Computed values

[r²SCAN+rVV10] CaTiO₃ (100) (Pnma)/Lu₂O₃ (110) (Ia3̄): work of separation = 1.44 J/m², shortest distance across = 2.20 Å, interface dipole = 0.124 eV
[r²SCAN+rVV10] ZrIr₃ (100) (Pm3̄m)/Y₃Ge₅ (001) (Fdd2): work of separation = 5.84 J/m², shortest distance across = 2.43 Å, contact potential = 0.747 eV
[r²SCAN+rVV10] SnO₂ (100) (P4₂/mnm)/Ca₃WO₆ (101̄) (P2₁/c): work of separation = 2.42 J/m², shortest distance across = 1.99 Å, interface dipole = 2.43 eV
[r²SCAN+rVV10 with HSE06 band edges] C2/m AlNbO4(110) on F-43m ZnTe(110): valence offset (film less substrate) = -3.52 eV, conduction offset (film less substrate) = -0.443 eV
[r²SCAN+rVV10] TiN (100) (Fm3̄m)/Li₃As (0001) (P6₃/mmc) (remark: this method failed a lab check: work of separation): work of separation = 0.839 J/m²
[r²SCAN+rVV10] Ba₃P₂O₈ (0001) (R3̄m)/AlInP₂ (100) (P4̄m2) [zincblende (110)]: work of separation = 0.243 J/m², shortest distance across = 3.38 Å, interface dipole = -0.720 eV
[r²SCAN+rVV10] In (101) (I4/mmm)/Ba₂NF (101̄4) (R3̄m) (remark: this method failed a lab check: work of separation): work of separation = 1.06 J/m²
[r²SCAN+rVV10] KF (100) (Fm3̄m)/4H SiC (112̄0): work of separation = 1.05 J/m², shortest distance across = 1.74 Å, interface dipole = -4.52 eV
[r²SCAN+rVV10 with HSE06 band edges] PdHg (101) (P4/mmm)/P₂O₅ (100) (Pnma) stack (remark: this method failed a lab check: a barrier's change between two metals on one substrate): electron barrier = 1.20 eV, hole barrier = 6.40 eV
[r²SCAN+rVV10 with HSE06 band edges] CrBr₃ (0001) (R3̄)/MoSe₂ (0001) (P6₃/mmc): valence offset (film less substrate) = -2.01 eV, conduction offset (film less substrate) = -0.409 eV
[r²SCAN+rVV10 with HSE06 band edges] Hf (101̄0) (P6₃/mmc)/B₆P (101̄1) (R3̄m) stack (remark: this method failed a lab check: a barrier's change between two metals on one substrate): electron barrier = 0.866 eV, hole barrier = 2.34 eV
[r²SCAN] Hf₆ZnAl₂ (I4/mmm, #139): energy of formation = -0.25 eV/atom
[r²SCAN+rVV10 with HSE06 band edges] Ca₂SiO₄ (010) (Pnma)/HfO₂ (210) (Pca2₁): valence offset (film less substrate) = 0.194 eV, conduction offset (film less substrate) = 0.0835 eV
[r²SCAN+rVV10] PdCu₃ (111) (Pm3̄m)/B₆O (0001) (R3̄m), lattice match 3: shortest distance across = 2.17 Å, interface dipole = -0.338 eV
[r²SCAN] RuO₂ on a ZnS (110) substrate: interface energy = 0.116 J/m²
[r²SCAN] PbHfO₄ (I4₁/a, #88): density = 10.36 g/cm³, energy above competing phases = 54 meV/atom, cohesive energy = 5.75 eV/atom
[r²SCAN+rVV10] Ru (0001) (P6₃/mmc)/Bi₂MgO₆ (101) (P4₂/mnm) (remark: this method failed a lab check: work of separation): work of separation = 4.30 J/m²
[a dielectric-dependent hybrid + SOC] La₀.₅Bi₀.₅ScO₃/K₀.₅Na₀.₅SbO₃ interface, pseudomorphic on GdScO₃(001): hole barrier from the first layer into the second = 1.48 eV, calculated first layer's gap = 3.79 eV, calculated second layer's gap = 2.19 eV
[r²SCAN+rVV10] GeO₂ (110) (rutile structure)/Re (0001) interface: spacing = 2.07 Å
[HSE06 + SOC] In₀.₅₆₂₅Ga₀.₄₃₇₅As₀.₆₂₅P₀.₃₇₅/In₀.₅₆₂₅Al₀.₁₈₇₅Ga₀.₂₅As interface, pseudomorphic on InP(001): electron barrier from the first layer into the second = -0.00481 eV, hole barrier from the first layer into the second = -0.0124 eV, calculated first layer's gap = 0.899 eV, calculated second layer's gap = 0.882 eV
[r²SCAN] SrLaScSiO6 (F-43m), (110) surface: surface energy = 1.72 J/m2
[GGA-PBEsol] NaTh₂B₃N₆ (C2/c, #15): bulk modulus = 150 GPa
[r²SCAN+rVV10] GaF₃ (112̄0) (R3̄c)/MgF₂ (101) (P4₂/mnm): work of separation = 1.65 J/m², shortest distance across = 1.94 Å, interface dipole = 1.97 eV
[r²SCAN+rVV10 with HSE06 band edges] ThO₂ (110) (Fm3̄m)/La₂O₃ (110) (Ia3̄): valence offset (film less substrate) = -0.124 eV, conduction offset (film less substrate) = 0.997 eV